DFT results

Compound  Space group  System  Theory  Remark  Result
Rh(CH2CHCH2)3* on CH2CHCH2-precovered Rh(111), 3.2 CH2CHCH2 nm⁻²  -  lateral cell area: 1.57 nm²  rev-vdW-DF2  this method missed its lab check on clean surfaces; it may split as it lands; it binds differently on the clean surface  ΔE_ads relative to the clean surface (positive = weaker adsorption) 1.37 eV
Al3Ti intermetallic  I4/mmm  free-standing 0.91 nm thick (112) film, D0_22 structure, 4 atomic layers thick  r²SCAN  not checked against measurements; magnetic here, unlike the bulk, perhaps spuriously  energy ΔE above the bulk crystalline phase (T = 0 K) 0.344 eV/atom; effective surface energy γ_eff at 0 K (excess energy per nominal area) 1.61 J m-2